Calculated properties

We ran DFT-PBEsol on O diffusion along the Σ11 (332)[1-10] symmetric tilt grain boundary in fcc Cu (remark: the same calculation in r2SCAN missed its lab check) and found that its activation energy including any defect formation (along [1-10]) is 0.29 eV, its activation energy including any defect formation (along [11-3]) is 1.28 eV, its activation energy in the easiest direction minus the bulk's is -0.28 eV and its activation energy in the easiest direction minus the bulk's, plus the segregation energy is -1.34 eV.